First-principles data

When the reaction [C2H5S2]* + MoCl5 → Cl* + [C2H5S2]MoCl4 at a full inhibitor layer of 1,2-ethanedithiol (bound by ethanedithiol + OH* → C2H5S2* + H2O; 2.7 per nm²) on amorphous Al2O3 with 7.2 OH per nm² (1.11 nm² cell) is calculated with r2SCAN+rVV10 (remark: not checked against measurements; an unconfirmed saddle; one patch of a glass that a learned potential made; the slab has a lower form), the transition-state energy referenced to the reactants at infinite separation is -1.10 eV and the activation energy from the adsorbed state is 0.24 eV.
When the reaction O-H* + ZnEt2 → O-ZnEt* + C2H6 (ZnEt2 = diethylzinc) at a full inhibitor layer of butanethiol (bound by BuSH + OH* → C4H9S* + H2O; 3.3 per nm²) on a-HfO2 (6.7 OH/nm²) (1.19 nm² cell) is calculated with HSE06-D3(BJ)//r2SCAN+rVV10 (remark: not checked against measurements; one patch of a glass that a learned potential made), the transition-state energy referenced to the reactants at infinite separation is -0.21 eV, the activation energy from the adsorbed state is 0.46 eV, the change in transition-state energy on inhibition, inhibited minus uninhibited, most favourable site on each surface is 0.24 eV, the reaction energy from the separated reactants to the adsorbed products is -1.67 eV and the overall reaction energy, separated reactants to separated products is -1.52 eV.
We ran HSE06-D3(BJ)//r2SCAN+rVV10 on the reaction O-H* + Ru(EtCp)2 → O-Ru(EtCp)* + EtCpH (Ru(EtCp)2 = bis(ethylcyclopentadienyl)ruthenium) at a full inhibitor layer of (dimethylamino)trimethylsilane (bound by SiMe3(NMe2) + H* → SiC3H9* + C2H7N; 2.7 per nm²), less one molecule per cell, on amorphous MoO3 with 4.1 OH per nm² (a model of molybdenum's native oxide) (1.46 nm² cell) (remark: not checked against measurements; a lower path may exist; from a constrained structure, not a true saddle; one patch of a glass that a learned potential made) and found that its transition-state energy referenced to the reactants at infinite separation is 1.78 eV, its activation energy from the adsorbed state is 2.87 eV and its change in transition-state energy on inhibition, inhibited minus uninhibited, most favourable site on each surface is 1.93 eV.
We ran rev-vdW-DF2//r2SCAN+rVV10 on the reaction Ru(C6H6)(chd) → Ru(chd)* + C6H6* (Ru(C6H6)(chd) = (benzene)(1,3-cyclohexadiene)ruthenium) at a full inhibitor layer of bis(dimethylamino)dimethylsilane (bound by SiMe2(NMe2)2 → SiC6H17N2* + ½ H2; 1.9 per nm²) on pristine Ru(0001) (1.57 nm² cell) (remark: not checked against measurements; the inhibitors move aside, over an unknown barrier; the top may be a constrained point on the way into the layer) and found that its transition-state energy referenced to the reactants at infinite separation is 0.66 eV.
When the reaction Zr(NMe2)4 → C8H23N4Zr* + H* (by C-H scission; Zr(NMe2)4 = tetrakis(dimethylamido)zirconium) on disordered RuO2 layer on Ru(0001), with 3.8 OH per nm² (a model of ruthenium's native oxide) (1.57 nm² cell) is calculated with rev-vdW-DF2//r2SCAN+rVV10 (remark: r2SCAN+rVV10 missed its lab check on barriers; its electronic state is in doubt; one patch of a glass that a learned potential made), the transition-state energy referenced to the reactants at infinite separation is -1.55 eV.
We ran optB88-vdW//r2SCAN+rVV10 on the reaction RuCp2 → C10H9Ru* + H* (by C-H scission; RuCp2 = bis(cyclopentadienyl)ruthenium) on bare NiSi(010), in the setting Pnma, whose b is the shortest axis (1.13 nm² cell) (remark: r2SCAN+rVV10 missed its lab check on barriers; a higher saddle may lie on the way; crowded by its periodic images; the slab has a lower form) and found that its transition-state energy referenced to the reactants at infinite separation is -0.54 eV.
When the reaction [C8H17S]* + HfCl4 → Cl* + [C8H17S]HfCl3 at a full inhibitor layer of 1-octanethiol (bound by OctSH → C8H17S* + ½ H2; 6.1 per nm²) on pristine W(110) (1.48 nm² cell) is calculated with rev-vdW-DF2//r2SCAN+rVV10 (remark: not checked against measurements; the top may be a constrained point on the way into the layer), the transition-state energy referenced to the reactants at infinite separation is 5.30 eV.
When the reaction Ge-H* + MoF6 → Ge-MoF5* + HF on Si0.5Ge0.5(100)-(2×1), with one H on each dimer atom (1.22 nm² cell) is calculated with optB88-vdW//r2SCAN+rVV10 (remark: r2SCAN+rVV10 missed its lab check on barriers; a higher saddle may lie on the way; one random arrangement of the alloy; the path was followed in a higher electronic state), the transition-state energy referenced to the reactants at infinite separation is 0.76 eV.
When the reaction [C4H9S]* + SiH(NMe2)3 → NMe2* + [C4H9S]SiH(NMe2)2 (SiH(NMe2)3 = tris(dimethylamino)silane) at a full inhibitor layer of butanethiol (bound by BuSH → C4H9S* + ½ H2; 6.1 per nm²) on bare Cu(111) (1.48 nm² cell) is calculated with optB88-vdW//r2SCAN+rVV10 (remark: not checked against measurements; a surface atom is drawn up, over an unknown barrier; an inhibitor lifts off the surface, over an unknown barrier; from a constrained structure, not a true saddle), the transition-state energy referenced to the reactants at infinite separation is 4.06 eV and the activation energy from the adsorbed state is 4.71 eV.
We ran r2SCAN+rVV10 on the reaction LaCp3 → La(C5H5)2* + C5H5* (LaCp3 = tris(cyclopentadienyl)lanthanum) at a full inhibitor layer of aniline (bound by aniline → C6H6N* + ½ H2; 4.5 per nm²), less one molecule per cell, on bare TiN(100) (1.78 nm² cell) (remark: not checked against measurements; from a constrained structure, not a true saddle; its electronic state is in doubt; the inhibitors move aside, over an unknown barrier) and found that its transition-state energy referenced to the reactants at infinite separation is 4.25 eV, its activation energy from the adsorbed state is 5.21 eV and its change in transition-state energy on inhibition, inhibited minus uninhibited, most favourable site on each surface is 5.02 eV.
We ran optB88-vdW//r2SCAN+rVV10 on the reaction MoF6 → MoF4* + F* + F* at a full inhibitor layer of trimethoxy(propyl)silane (bound by Si(nPr)(OMe)3 → SiC5H13O2* + CH2O* + ½ H2; 2.0 per nm²) on pristine Mo(110) (1.54 nm² cell) (remark: not checked against measurements; the inhibitors move aside, over an unknown barrier; the top may be a constrained point on the way into the layer) and found that its transition-state energy referenced to the reactants at infinite separation is -1.73 eV.
We ran optB88-vdW//r2SCAN+rVV10 on the reaction O-H* + Si(NCO)4 → O-Si(NCO)3* + HNCO at a full inhibitor layer of (dimethylamino)trimethylsilane (bound by SiMe3(NMe2) + H* → SiC3H9* + C2H7N; 2.8 per nm²), less one molecule per cell, on a-SiO2 (4.1 OH/nm²) (1.45 nm² cell) (remark: not checked against measurements; one patch of a glass that a learned potential made; the slab has a lower form) and found that its transition-state energy referenced to the reactants at infinite separation is 0.55 eV, its activation energy from the adsorbed state is 1.65 eV, its change in transition-state energy on inhibition, inhibited minus uninhibited, most favourable site on each surface is 0.37 eV, its reaction energy from the separated reactants to the adsorbed products is -1.04 eV and its overall reaction energy, separated reactants to separated products is -0.53 eV.